Relaxed structures from a DFT study of interstitial H in amorphous In-W oxide (In:W = 5:1)

They can include metastable forms and reference structures, such as a clean host or a free molecule. Learned potentials proposed many of the starting structures, and made any amorphous part.

A periodic cell (HIn50O105W10, charge +1), relaxed in HSE06:
166
Lattice="13.2757 0 0 0 13.2757 0 0 0 13.2757" pbc="T T T"
In 1.264 0.137 0.022
In 9.982 11.617 0.046
O 3.281 10.416 0.587
O 5.793 7.866 0.742
In 5.276 4.074 0.788
In 0.311 3.071 0.905
O 9.483 5.54 0.889
O 0.838 9.123 1.103
O 10.058 1.339 1.216
O 3.974 5.732 1.232
O 11.907 6.432 1.248
H 10.716 8.599 1.174
O 13.129 1.005 1.281
O 11.376 9.244 1.453
O 3.932 2.501 1.604
O 5.245 12.061 1.602
O 1.182 11.745 1.729
W 4.678 7.197 1.904
O 7.399 0.896 1.978
O 9.766 11.626 2.011
W 2.193 10.303 2.054
W 10.655 5.312 2.207
O 6.529 4.127 2.404
O 3.359 8.309 2.438
O 1.614 3.483 2.509
O 12.123 4.149 2.522
In 12.932 7.975 2.456
O 9.614 3.846 2.833
In 0.14 0.011 3.048
In 7.806 2.648 3.04
O 2.041 0.877 3.082
W 3.06 2.382 3.208
O 0.915 6.549 3.218
O 3.328 11.059 3.217
In 8.636 12.914 3.196
In 10.767 10.319 3.295
O 5.51 6.653 3.371
O 10.485 6.475 3.51
O 1.343 9.382 3.552
In 5.02 12.303 3.709
In 0.601 4.633 3.938
O 12.525 11.552 3.875
O 7.036 11.726 3.872
O 4.439 1.15 3.965
O 3.89 3.862 4.008
In 10.823 2.671 4.09
O 9.08 1.394 4.207
O 11.929 8.76 4.232
O 9.335 8.949 4.219
O 12.07 1.06 4.277
In 5.77 4.683 4.279
In 2.227 7.527 4.443
O 9.753 11.67 4.674
O 1.907 2.736 4.947
O 6.795 2.973 4.905
In 8.009 10.348 5.044
O 12.482 3.71 5.169
In 0.231 10.127 5.191
O 6.397 8.858 5.285
W 10.285 7.678 5.368
In 11.459 12.611 5.485
O 9.771 3.558 5.698
O 1.615 5.63 5.661
O 8.98 6.628 5.675
O 3.819 8.028 5.678
O 5.054 12.403 5.82
In 5.179 1.422 5.885
In 0.203 1.98 6.002
O 5.638 5.971 6.016
O 11.676 6.574 5.98
O 1.015 8.365 6.034
O 0.212 13.226 6.11
In 8.255 2.502 6.449
W 5.633 7.734 6.388
In 2.653 4.011 6.474
O 4.724 3.41 6.574
O 1.939 10.919 6.559
O 12.22 10.893 6.685
O 6.977 0.978 6.824
In 11.202 4.479 6.759
O 10.176 8.753 6.834
O 10.468 0.25 7.07
In 0.329 6.711 7.109
O 7.839 10.703 7.062
In 3.436 12.249 7.211
In 2.618 9.007 7.297
O 3.762 1.014 7.394
O 11.913 2.418 7.501
O 7.226 4.269 7.482
O 7.176 7.597 7.524
In 6.744 12.36 7.524
O 1.414 2.731 7.624
In 0.396 12.174 7.843
O 4.761 8.374 7.913
W 5.471 4.273 8.034
O 3.702 5.049 8.072
O 12.699 5.104 8.078
In 11.588 9.749 8.322
O 1.989 7.309 8.418
In 8.315 9.187 8.433
O 9.297 2.148 8.546
O 9.961 5.034 8.464
O 5.009 11.691 8.514
W 10.843 1.103 8.592
In 8.049 5.971 8.665
O 12.477 7.905 8.686
O 2.112 12.716 8.929
O 12.611 0.445 9.04
In 2.588 1.549 9.073
In 13.182 3.334 9.105
O 5.79 5.784 9.102
O 2.918 9.884 9.115
O 5.476 3.057 9.313
O 12.976 10.949 9.391
In 11.235 6.378 9.507
In 3.878 6.744 9.491
O 9.322 7.518 9.467
O 9.896 10.177 9.502
O 7.184 12.861 9.568
In 4.935 9.857 9.672
O 10.282 13.062 9.799
O 11.419 2.558 10.011
O 7.032 9.789 10.02
O 1.571 3.023 10.225
In 9.656 3.61 10.156
In 0.946 7.513 10.26
In 5.228 12.915 10.296
O 7.859 4.644 10.402
In 1.997 11.033 10.535
In 8.622 11.818 10.547
O 3.971 1.182 10.59
O 12.96 5.89 10.607
O 4.878 8.086 10.777
In 12.241 12.409 10.766
O 2.51 6.231 10.916
In 6.03 3.841 11.21
O 4.081 11.301 11.215
In 9.78 8.784 11.266
O 1.082 9.243 11.323
O 10.361 5.346 11.362
In 2.071 4.386 11.715
O 0.837 12.246 11.711
O 9.146 2.551 12.029
O 11.572 7.98 11.957
In 6.472 8.549 11.988
O 8.825 10.429 12.092
O 11.643 0.561 12.214
O 4.066 3.858 12.155
O 8.268 7.659 12.166
O 11.597 11.004 12.235
In 8.476 5.641 12.336
O 5.882 12.883 12.366
O 8.96 13.17 12.375
In 12.114 5.795 12.498
In 3.84 1.744 12.615
O 6.536 5.128 12.746
In 12.873 9.475 12.72
O 6.011 2.335 12.753
W 10.572 1.807 12.902
O 1.789 2.143 12.911
O 5.834 10.274 12.92
O 0.595 4.804 13.076
In 7.364 0.859 13.214
O 11.603 3.242 13.183
W 4.736 11.627 13.244
O 3.351 13.038 13.212

A periodic cell (HIn50O105W10, charge +1), relaxed in r2SCAN:
166
Lattice="13.2757 0 0 0 13.2757 0 0 0 13.2757" pbc="T T T"
In 9.854 11.391 0.043
In 1.207 0.064 0.066
O 3.396 10.443 0.604
O 5.864 7.921 0.748
In 5.256 4.077 0.81
O 9.359 5.51 0.922
In 0.275 3.01 0.958
O 1.127 9.017 1.001
O 10.147 1.201 1.241
O 11.837 6.388 1.192
O 13.077 0.944 1.337
O 4.007 5.78 1.256
O 11.723 9.508 1.377
O 3.906 2.517 1.596
O 5.285 12.199 1.614
O 1.177 11.672 1.707
O 7.453 0.917 1.917
W 4.757 7.237 1.921
O 9.639 11.512 1.993
W 2.279 10.27 2.062
W 10.597 5.311 2.182
In 12.905 8.023 2.316
O 6.531 4.141 2.417
O 12.088 4.113 2.504
O 3.439 8.351 2.507
O 1.56 3.45 2.578
O 9.605 3.795 2.814
O 2.082 0.824 3.043
In 7.79 2.638 3.052
O 0.867 6.603 3.146
In 0.186 13.249 3.108
W 3.051 2.375 3.246
In 10.817 10.272 3.185
O 3.377 11.084 3.246
In 8.649 12.911 3.168
O 5.599 6.676 3.385
O 10.437 6.456 3.509
O 1.345 9.393 3.531
In 5.041 12.334 3.722
In 0.503 4.705 3.881
O 12.54 11.54 3.898
O 7.044 11.75 3.896
O 4.477 1.175 3.959
O 3.872 3.902 3.992
In 10.839 2.651 4.071
O 9.075 1.375 4.234
O 11.916 8.725 4.212
O 9.326 8.913 4.174
O 12.092 1.046 4.315
In 5.767 4.694 4.298
In 2.22 7.535 4.401
O 9.786 11.631 4.625
O 6.78 2.964 4.928
O 2.005 2.591 5.01
In 8.044 10.341 5.025
O 12.503 3.686 5.177
In 0.178 10.067 5.165
W 10.238 7.646 5.329
O 6.395 8.866 5.303
In 11.454 12.585 5.487
O 1.61 5.634 5.576
O 9.764 3.556 5.682
O 8.928 6.594 5.689
O 3.796 8.032 5.686
O 5.055 12.421 5.84
In 5.171 1.448 5.901
O 11.653 6.559 5.937
In 0.21 1.964 6.047
O 5.603 5.963 6.04
O 1.018 8.36 6.038
O 0.236 13.195 6.142
W 5.592 7.74 6.392
In 8.264 2.478 6.459
In 2.614 4.025 6.465
O 4.685 3.428 6.566
O 1.932 10.902 6.633
O 12.215 10.858 6.705
In 11.18 4.472 6.763
O 10.134 8.741 6.815
O 6.954 0.987 6.861
O 10.431 0.219 7.055
In 0.308 6.69 7.057
O 7.864 10.697 7.053
In 3.419 12.264 7.204
O 3.745 1.017 7.43
In 2.584 8.992 7.375
O 7.186 4.263 7.506
In 6.728 12.338 7.498
O 11.908 2.368 7.565
O 7.108 7.575 7.562
O 1.381 2.775 7.672
O 4.699 8.389 7.944
In 0.392 12.093 7.863
O 12.733 5.063 7.97
W 5.413 4.274 8.053
O 3.653 5.075 8.092
In 11.54 9.644 8.268
In 8.317 9.147 8.406
O 9.259 2.098 8.548
O 9.964 4.96 8.515
O 1.943 7.27 8.454
O 4.974 11.688 8.519
W 10.828 1.063 8.592
In 8.027 5.921 8.675
O 12.456 7.8 8.677
O 2.075 12.72 9.017
O 12.571 0.287 9.062
In 2.563 1.6 9.085
In 13.131 3.441 9.224
O 5.737 5.748 9.2
O 5.386 3.013 9.304
O 2.865 9.829 9.257
O 9.265 7.48 9.436
O 12.966 10.791 9.42
O 9.904 10.135 9.5
O 7.187 12.914 9.534
In 11.152 6.35 9.628
In 3.858 6.797 9.571
In 4.943 9.859 9.678
O 10.218 13.005 9.803
O 7.052 9.897 9.963
O 11.392 2.453 10.076
In 9.604 3.502 10.199
In 0.767 7.299 10.247
O 1.542 2.994 10.291
In 5.25 12.991 10.264
O 7.816 4.564 10.415
O 12.963 5.45 10.522
H 0.232 9.704 10.47
In 8.539 11.729 10.517
O 3.898 1.164 10.63
In 2.143 11.21 10.585
In 12.096 12.254 10.726
O 4.978 8.114 10.825
O 2.446 6.29 11.002
In 5.933 3.887 11.193
O 0.783 9.227 11.164
O 4.156 11.331 11.222
In 9.925 8.777 11.291
O 10.295 5.174 11.416
O 11.656 7.629 11.492
In 2.015 4.39 11.749
In 6.639 8.671 11.992
O 11.357 10.702 12.027
O 0.686 11.837 11.973
O 9.111 2.374 12.097
O 8.365 7.626 12.138
O 8.649 10.276 12.07
O 3.995 3.863 12.174
O 11.732 0.37 12.255
In 8.414 5.609 12.334
O 5.903 12.962 12.341
O 8.992 13.043 12.373
In 12.08 5.63 12.472
In 3.805 1.744 12.667
O 5.988 2.371 12.747
O 6.451 5.179 12.738
W 10.616 1.636 12.902
O 1.721 2.061 12.939
In 13.03 9.88 12.965
O 5.921 10.349 12.96
In 7.444 0.942 13.131
O 11.617 3.113 13.131
O 0.586 4.785 13.169
O 3.304 13.002 13.167
W 4.8 11.696 13.262

A periodic cell (HIn50O105W10, charge +1), relaxed in HSE06:
166
Lattice="13.2757 0 0 0 13.2757 0 0 0 13.2757" pbc="T T T"
In 9.861 11.421 0.037
W 4.811 11.673 0.001
In 1.249 0.046 0.079
O 3.403 10.439 0.62
O 5.823 7.899 0.727
In 5.257 4.051 0.818
In 0.301 2.997 0.935
O 9.391 5.473 0.924
O 1.129 9.037 1.016
O 10.157 1.201 1.214
O 11.84 6.388 1.167
O 13.127 0.931 1.333
O 4.007 5.755 1.25
O 11.745 9.503 1.395
O 3.897 2.501 1.616
O 5.302 12.164 1.616
O 1.218 11.67 1.739
O 7.476 0.926 1.922
W 4.741 7.214 1.907
O 9.649 11.518 1.984
W 2.296 10.264 2.082
W 10.624 5.305 2.184
In 12.907 8.01 2.308
O 6.525 4.104 2.42
O 12.109 4.14 2.491
O 3.43 8.322 2.498
O 1.567 3.447 2.568
O 9.633 3.807 2.855
O 2.071 0.839 3.097
In 7.811 2.641 3.064
In 0.181 13.259 3.114
O 0.849 6.606 3.175
In 10.824 10.28 3.177
O 3.412 11.059 3.246
In 8.655 12.905 3.167
W 3.049 2.376 3.251
O 5.606 6.658 3.346
O 10.464 6.468 3.485
O 1.369 9.401 3.548
In 5.052 12.329 3.734
In 0.515 4.688 3.887
O 12.55 11.547 3.903
O 7.053 11.755 3.906
O 4.466 1.164 3.979
O 3.889 3.873 3.996
In 10.827 2.64 4.116
O 9.08 1.368 4.213
O 11.917 8.732 4.206
O 9.338 8.934 4.168
O 12.087 1.04 4.316
In 5.772 4.688 4.286
In 2.204 7.535 4.416
O 9.799 11.638 4.619
O 6.794 2.982 4.934
O 1.98 2.642 5.006
In 8.054 10.344 5.019
O 12.491 3.68 5.169
In 0.162 10.058 5.158
W 10.254 7.66 5.315
O 6.381 8.86 5.296
In 11.461 12.585 5.492
O 1.604 5.635 5.581
O 8.942 6.62 5.639
O 9.774 3.516 5.741
O 3.788 8.027 5.682
O 5.053 12.423 5.847
In 5.154 1.451 5.913
O 11.645 6.559 5.934
O 5.6 5.981 6.005
O 1.015 8.37 6.045
In 0.216 1.971 6.053
O 0.219 13.21 6.165
W 5.585 7.743 6.378
In 8.229 2.504 6.495
In 2.599 4.035 6.482
O 4.674 3.429 6.592
O 1.944 10.912 6.652
O 12.227 10.853 6.706
In 11.189 4.48 6.773
O 10.148 8.737 6.795
O 6.938 0.991 6.862
O 7.836 10.694 7.04
O 10.469 0.218 7.078
In 0.292 6.703 7.052
In 3.421 12.265 7.21
O 3.729 1.01 7.425
In 2.58 9.002 7.372
O 7.169 4.272 7.518
O 7.091 7.579 7.546
In 6.713 12.338 7.49
O 11.926 2.363 7.568
O 1.394 2.763 7.674
O 12.775 5.044 7.936
O 4.687 8.4 7.923
In 0.387 12.097 7.869
W 5.402 4.289 8.063
O 3.651 5.088 8.083
In 11.529 9.655 8.268
O 1.93 7.289 8.445
In 8.275 9.157 8.41
O 9.971 4.995 8.52
O 4.968 11.69 8.523
W 10.852 1.078 8.595
O 9.281 2.098 8.56
In 8.014 5.928 8.683
O 12.434 7.806 8.669
O 2.065 12.724 9.022
O 12.579 0.298 9.079
In 2.566 1.59 9.089
In 13.145 3.454 9.218
O 5.725 5.772 9.169
O 5.374 3.054 9.325
O 2.851 9.834 9.259
O 9.219 7.492 9.431
O 12.947 10.805 9.42
In 3.835 6.796 9.548
O 9.879 10.131 9.477
O 7.182 12.865 9.529
In 11.117 6.392 9.648
In 4.923 9.849 9.663
O 10.242 13.02 9.804
O 7.012 9.842 9.976
O 11.406 2.488 10.053
In 9.613 3.521 10.194
In 0.762 7.3 10.225
O 1.558 3.013 10.275
In 5.262 12.955 10.285
O 7.815 4.573 10.412
O 12.924 5.498 10.504
H 0.202 9.697 10.483
In 8.585 11.764 10.508
O 3.921 1.143 10.614
In 2.153 11.222 10.576
In 12.12 12.272 10.737
O 4.915 8.106 10.81
O 2.429 6.271 10.966
In 5.965 3.856 11.216
O 0.73 9.2 11.17
O 4.156 11.319 11.228
In 9.855 8.774 11.279
O 10.279 5.173 11.428
O 11.559 7.633 11.479
In 2.046 4.388 11.741
In 6.564 8.635 11.968
O 8.684 10.319 12.042
O 0.723 11.84 11.974
O 9.128 2.384 12.078
O 8.301 7.63 12.131
O 11.393 10.762 12.069
O 11.731 0.4 12.237
O 4.013 3.845 12.181
In 8.42 5.621 12.356
O 5.914 12.932 12.354
O 8.989 13.062 12.373
In 12.072 5.63 12.46
In 3.814 1.728 12.642
O 5.987 2.341 12.748
O 6.479 5.128 12.758
W 10.617 1.649 12.888
O 1.744 2.033 12.929
In 13.037 9.895 12.982
O 5.914 10.328 12.956
O 11.629 3.102 13.139
O 0.579 4.752 13.117
In 7.438 0.92 13.15
O 3.338 12.997 13.177

A periodic cell (HIn50O105W10, charge +1), relaxed in r2SCAN:
166
Lattice="13.2757 0 0 0 13.2757 0 0 0 13.2757" pbc="T T T"
In 1.228 0.117 0.006
O 3.359 10.452 0.58
In 5.293 4.103 0.804
O 9.577 5.425 0.814
O 5.889 7.948 0.785
In 0.322 3.047 0.877
H 11.248 7.365 0.882
O 11.834 6.624 1.141
O 1.085 9.037 1.078
O 10.078 1.375 1.232
O 13.102 1.001 1.293
O 4.044 5.783 1.266
O 11.659 9.337 1.421
O 3.937 2.515 1.577
O 5.261 12.165 1.6
O 1.177 11.728 1.686
O 7.39 0.865 1.921
W 4.779 7.242 1.946
O 9.766 11.599 1.947
W 2.227 10.294 2.013
O 12.173 4.306 2.321
W 10.582 5.191 2.265
O 6.548 4.128 2.439
O 1.608 3.49 2.485
In 12.999 8.076 2.502
O 3.452 8.334 2.522
O 9.576 3.812 2.937
In 0.162 13.254 3.047
O 2.048 0.876 3.072
In 7.691 2.556 3.091
In 8.617 12.848 3.127
W 3.065 2.395 3.194
O 0.916 6.553 3.201
In 10.824 10.264 3.164
O 3.337 11.061 3.243
O 5.616 6.669 3.415
O 10.503 6.463 3.483
O 1.341 9.385 3.554
In 5.005 12.291 3.708
In 0.627 4.635 3.947
O 12.549 11.536 3.871
O 7.021 11.694 3.86
O 4.447 1.178 3.95
O 3.882 3.889 3.993
O 8.998 1.311 4.207
In 10.71 2.531 4.215
O 9.346 8.917 4.17
O 12.058 1.019 4.282
In 5.77 4.701 4.325
O 11.924 8.76 4.298
In 2.255 7.542 4.425
O 9.771 11.618 4.598
O 1.856 2.779 4.937
O 6.752 2.955 4.965
In 8.044 10.332 5.027
O 12.392 3.703 5.064
In 0.245 10.127 5.197
O 6.414 8.87 5.31
W 10.283 7.691 5.352
In 11.447 12.552 5.47
O 9.688 3.537 5.732
O 1.624 5.641 5.655
O 8.982 6.606 5.659
O 3.828 8.038 5.702
O 5.055 12.425 5.823
In 5.161 1.441 5.891
In 0.165 1.98 6
O 11.683 6.576 5.961
O 1.031 8.365 6.041
O 5.613 5.961 6.076
O 0.234 13.215 6.096
W 5.628 7.745 6.413
In 2.619 4.013 6.508
In 8.189 2.534 6.601
O 4.689 3.437 6.577
O 1.938 10.907 6.59
In 11.161 4.506 6.711
O 12.216 10.889 6.691
O 10.152 8.761 6.842
O 6.922 0.991 6.891
O 10.444 0.243 7.031
In 0.336 6.715 7.105
O 7.888 10.717 7.051
In 3.42 12.271 7.199
In 2.615 8.997 7.342
O 3.703 1.046 7.378
O 11.878 2.422 7.496
O 7.192 4.296 7.521
O 7.182 7.592 7.547
In 6.734 12.338 7.513
O 1.355 2.745 7.639
In 0.41 12.158 7.838
O 12.675 5.098 8.004
O 4.767 8.384 7.956
W 5.409 4.293 8.066
O 3.653 5.061 8.138
In 11.6 9.718 8.311
O 1.974 7.288 8.448
In 8.362 9.177 8.411
O 9.94 4.993 8.454
O 4.98 11.681 8.504
W 10.836 1.066 8.581
O 9.256 2.114 8.56
In 8.041 5.973 8.682
O 12.48 7.871 8.709
O 12.585 0.385 9.028
O 2.113 12.7 8.965
In 2.526 1.557 9.081
In 13.135 3.409 9.148
O 5.764 5.784 9.182
O 2.913 9.795 9.208
O 5.438 3.042 9.321
O 13.027 10.887 9.377
In 11.221 6.343 9.506
O 9.339 7.51 9.476
O 9.927 10.176 9.505
In 3.896 6.829 9.57
O 7.154 12.925 9.551
In 4.951 9.889 9.725
O 10.241 13.019 9.781
O 11.403 2.495 10.034
O 7.082 9.909 9.966
O 1.541 3.042 10.241
In 9.626 3.555 10.154
In 0.883 7.499 10.29
In 5.185 12.969 10.255
O 7.848 4.631 10.412
O 13.006 5.693 10.521
In 8.524 11.761 10.52
O 3.917 1.222 10.594
In 1.964 10.992 10.575
In 12.17 12.289 10.736
O 5.027 8.125 10.835
O 2.514 6.313 10.992
In 5.978 3.926 11.201
O 4.074 11.336 11.217
O 10.361 5.28 11.321
In 9.924 8.833 11.289
O 1.038 9.217 11.389
In 2.054 4.43 11.7
O 0.734 12.134 11.776
O 11.686 7.835 11.865
O 9.122 2.479 12.035
In 6.657 8.682 12.024
O 11.421 10.741 12.031
O 8.687 10.352 12.092
O 4.04 3.904 12.167
O 8.404 7.671 12.196
O 11.615 0.365 12.279
In 8.481 5.648 12.302
O 5.861 12.982 12.324
In 12.121 5.664 12.433
O 8.962 13.128 12.358
In 3.835 1.771 12.627
O 6.008 2.404 12.756
O 6.534 5.193 12.763
In 12.854 9.425 12.842
W 10.583 1.717 12.877
O 1.764 2.13 12.883
O 5.899 10.368 12.92
O 11.664 3.147 13.048
In 7.396 0.929 13.138
O 0.612 4.84 13.125
W 4.759 11.701 13.237
O 3.322 13.06 13.202
In 9.953 11.52 13.261

A periodic cell (HIn50O105W10, charge +1), relaxed in HSE06:
166
Lattice="13.2757 0 0 0 13.2757 0 0 0 13.2757" pbc="T T T"
In 1.276 0.118 0.017
In 9.97 11.561 0
O 3.353 10.443 0.587
In 5.29 4.069 0.807
O 9.572 5.439 0.832
O 5.831 7.904 0.761
In 0.345 3.045 0.867
H 11.26 7.37 0.88
O 11.834 6.622 1.13
O 1.07 9.059 1.086
O 10.066 1.386 1.198
O 13.146 0.994 1.282
O 4.03 5.741 1.261
O 11.658 9.319 1.459
O 3.92 2.507 1.606
O 5.272 12.113 1.601
O 1.206 11.729 1.705
O 7.397 0.855 1.948
W 4.748 7.202 1.934
W 2.227 10.289 2.02
O 9.75 11.593 1.955
O 12.176 4.334 2.325
W 10.588 5.2 2.268
O 6.536 4.087 2.439
O 1.599 3.483 2.499
In 13.002 8.083 2.516
O 3.432 8.29 2.515
O 9.599 3.821 2.952
In 0.151 13.261 3.044
O 2.034 0.885 3.106
In 7.709 2.553 3.098
In 8.618 12.838 3.149
W 3.057 2.386 3.21
O 0.902 6.564 3.228
In 10.821 10.267 3.171
O 3.356 11.029 3.233
O 5.608 6.637 3.379
O 10.512 6.467 3.474
O 1.346 9.39 3.561
In 5.008 12.271 3.718
In 0.621 4.638 3.947
O 12.554 11.542 3.875
O 7.024 11.691 3.879
O 4.432 1.161 3.966
O 3.884 3.864 4.012
O 9.015 1.313 4.189
In 10.715 2.534 4.237
O 9.355 8.931 4.179
O 12.056 1.018 4.277
In 5.767 4.683 4.312
O 11.924 8.764 4.31
In 2.242 7.543 4.441
O 9.779 11.622 4.608
O 1.858 2.784 4.94
O 6.762 2.959 4.964
In 8.048 10.324 5.028
O 12.399 3.7 5.065
In 0.241 10.126 5.202
O 6.401 8.852 5.304
W 10.297 7.703 5.358
In 11.456 12.552 5.473
O 8.996 6.632 5.634
O 1.607 5.632 5.666
O 3.822 8.023 5.7
O 9.706 3.513 5.766
O 5.047 12.416 5.825
In 5.156 1.433 5.895
In 0.177 1.978 5.991
O 5.62 5.969 6.046
O 11.675 6.57 5.973
O 1.032 8.366 6.046
O 0.218 13.222 6.109
W 5.625 7.738 6.404
In 2.623 4.016 6.499
In 8.178 2.541 6.605
O 4.69 3.429 6.597
O 1.945 10.909 6.588
In 11.177 4.503 6.722
O 12.224 10.889 6.695
O 10.158 8.759 6.836
O 6.927 0.98 6.872
O 10.478 0.249 7.044
O 7.854 10.703 7.045
In 0.324 6.723 7.113
In 3.422 12.265 7.206
In 2.613 9.004 7.334
O 3.718 1.03 7.38
O 11.899 2.425 7.477
O 7.186 4.293 7.524
O 7.17 7.593 7.539
In 6.722 12.335 7.506
O 1.383 2.728 7.623
In 0.406 12.169 7.842
O 4.756 8.388 7.933
O 12.685 5.096 8.027
W 5.414 4.303 8.066
O 3.658 5.068 8.112
In 11.588 9.743 8.323
O 9.942 5.027 8.45
O 1.963 7.311 8.45
In 8.324 9.185 8.423
O 4.981 11.678 8.506
W 10.849 1.081 8.58
O 9.279 2.128 8.55
In 8.035 5.981 8.681
O 12.464 7.897 8.693
O 2.111 12.708 8.942
O 12.595 0.424 9.03
In 2.553 1.543 9.078
In 13.161 3.366 9.1
O 5.757 5.805 9.137
O 2.898 9.821 9.19
O 5.435 3.079 9.334
O 12.995 10.93 9.378
In 11.217 6.372 9.496
In 3.866 6.799 9.537
O 9.321 7.516 9.47
O 9.9 10.173 9.497
O 7.16 12.862 9.548
In 4.932 9.87 9.699
O 10.262 13.045 9.772
O 11.412 2.536 9.992
O 7.041 9.83 9.994
In 9.639 3.588 10.133
O 1.556 3.043 10.216
In 0.9 7.527 10.293
In 5.203 12.922 10.276
O 7.846 4.643 10.404
O 12.97 5.813 10.546
In 8.581 11.792 10.522
O 3.954 1.193 10.579
In 1.97 10.99 10.58
O 4.929 8.107 10.813
In 12.219 12.349 10.755
O 2.498 6.279 10.958
In 6.018 3.87 11.223
O 4.082 11.31 11.224
O 10.353 5.304 11.326
In 9.833 8.8 11.278
O 0.996 9.239 11.392
In 2.078 4.408 11.691
O 0.811 12.236 11.716
O 11.593 7.896 11.915
O 9.147 2.52 11.999
In 6.541 8.61 12.001
O 8.761 10.398 12.07
O 11.518 10.887 12.127
O 11.625 0.469 12.231
O 4.063 3.875 12.164
O 8.307 7.657 12.163
In 8.484 5.644 12.316
O 5.881 12.926 12.336
In 12.116 5.681 12.434
O 8.964 13.153 12.361
In 3.848 1.751 12.603
O 6.011 2.354 12.763
O 6.56 5.125 12.777
W 10.579 1.769 12.864
O 1.794 2.127 12.882
In 12.81 9.425 12.856
O 5.889 10.325 12.925
O 11.658 3.183 13.084
O 0.607 4.81 13.076
In 7.38 0.875 13.181
W 4.77 11.661 13.248
O 3.362 13.053 13.212

A periodic cell (HIn50O105W10, charge -1), relaxed in r2SCAN:
166
Lattice="13.2757 0 0 0 13.2757 0 0 0 13.2757" pbc="T T T"
In 7.363 0.789 0.033
In 10.095 11.684 0.045
In 1.307 0 0.144
O 3.378 10.362 0.64
In 5.307 4.027 0.817
O 5.782 7.79 0.783
In 0.39 2.943 0.886
O 9.304 5.524 0.959
O 11.852 6.247 1.139
O 1.041 9.061 1.155
O 13.086 0.926 1.331
O 10.05 1.485 1.267
O 3.958 5.672 1.307
O 11.581 9.307 1.362
O 3.963 2.46 1.626
O 5.389 11.994 1.615
O 1.201 11.704 1.737
W 4.7 7.125 1.99
O 9.75 11.652 1.993
O 7.373 0.855 2.068
W 2.22 10.246 2.082
W 10.594 5.292 2.17
In 12.817 7.953 2.354
O 6.517 4.109 2.461
O 12.059 4.06 2.538
O 3.394 8.247 2.534
O 1.583 3.424 2.567
O 9.567 3.832 2.867
O 2.078 0.805 3.039
In 7.81 2.628 3.093
O 0.841 6.569 3.109
In 10.819 10.262 3.146
In 0.163 13.251 3.116
W 3.071 2.337 3.241
O 3.39 11.044 3.257
In 8.655 12.89 3.263
O 10.526 6.482 3.47
O 5.56 6.601 3.457
O 1.397 9.393 3.629
In 5.034 12.281 3.724
In 0.499 4.67 3.857
O 12.523 11.523 3.875
O 7.044 11.717 3.93
O 4.477 1.137 3.986
O 3.855 3.876 3.999
In 10.853 2.674 4.068
O 9.344 8.901 4.124
O 11.931 8.739 4.239
O 12.055 1.03 4.308
O 9.104 1.376 4.273
In 5.744 4.638 4.374
In 2.166 7.488 4.414
O 9.77 11.586 4.646
O 2.006 2.553 5.011
O 6.797 2.935 4.956
In 8.035 10.272 5.009
O 12.519 3.674 5.16
O 6.383 8.811 5.155
In 0.209 10.092 5.2
W 10.277 7.675 5.329
In 11.431 12.575 5.482
O 1.6 5.62 5.559
O 8.976 6.59 5.64
O 9.765 3.594 5.686
O 3.768 7.939 5.67
In 5.18 1.444 5.932
O 11.683 6.578 5.94
O 5.063 12.397 5.856
In 0.225 1.952 6.034
O 5.579 5.928 6.109
O 1.024 8.333 6.083
O 0.232 13.184 6.085
W 5.594 7.759 6.33
In 2.599 3.991 6.446
In 8.281 2.511 6.509
O 4.694 3.444 6.55
O 1.923 10.886 6.571
In 11.208 4.523 6.731
O 12.184 10.871 6.669
O 10.128 8.763 6.791
O 6.987 0.986 6.866
O 7.782 10.666 7.014
O 10.431 0.162 7.109
In 0.312 6.719 7.135
In 2.618 8.956 7.347
In 3.444 12.207 7.252
O 3.791 0.992 7.448
O 11.856 2.393 7.404
O 7.153 7.582 7.439
O 7.198 4.274 7.494
In 6.715 12.341 7.477
O 1.385 2.726 7.69
O 4.827 8.656 7.754
In 0.403 12.116 7.823
O 12.858 4.99 7.851
W 5.396 4.407 8.017
O 3.57 5.072 8.04
In 11.45 9.794 8.316
In 8.156 9.195 8.427
W 10.937 1.169 8.52
O 10.027 5.118 8.479
O 9.324 2.182 8.553
In 8.033 5.966 8.582
O 12.388 7.918 8.602
O 5.03 11.649 8.551
O 1.881 7.335 8.666
O 2.109 12.714 8.93
O 12.664 0.474 8.977
In 2.592 1.546 9.108
O 5.679 5.907 9.057
O 2.868 9.959 9.094
O 5.382 3.179 9.315
In 13.273 3.565 9.259
O 9.163 7.559 9.445
O 9.72 10.286 9.417
O 12.869 10.959 9.361
O 7.215 12.857 9.527
In 11.091 6.559 9.69
In 4.849 9.759 9.689
In 3.522 6.438 9.857
O 10.387 13.169 9.868
O 11.51 2.649 9.978
In 9.708 3.658 10.126
O 6.89 9.512 10.087
O 1.656 3.011 10.32
In 0.525 7.791 10.305
In 5.274 12.864 10.312
O 7.867 4.68 10.373
O 12.973 5.697 10.406
In 8.755 12.041 10.54
O 4.024 1.151 10.613
In 2.048 11.141 10.568
In 12.287 12.471 10.765
O 4.577 7.988 10.857
In 6.073 3.784 11.216
In 9.569 8.922 11.214
O 4.123 11.253 11.233
O 11.486 8.171 11.267
O 1.031 9.488 11.339
O 10.395 5.37 11.424
In 2.285 4.566 11.579
O 0.909 12.479 11.611
O 9.197 2.673 12.007
In 6.302 8.334 11.958
O 8.807 10.632 12.069
O 4.127 3.785 12.233
O 8.211 7.684 12.203
O 11.68 11.058 12.233
O 11.667 0.614 12.267
In 8.481 5.656 12.333
O 9.074 0.061 12.443
In 12.315 5.511 12.445
O 5.987 12.792 12.36
O 0.301 7.299 12.537
In 3.85 1.675 12.65
O 6.508 5.155 12.724
O 6.077 2.297 12.784
In 12.77 9.362 12.789
W 10.57 1.864 12.917
O 5.867 10.143 12.897
O 1.833 1.952 13
O 0.83 4.63 13.032
H 1.101 7.213 13.071
O 11.672 3.303 13.154
O 3.433 12.935 13.246
W 4.817 11.534 13.273
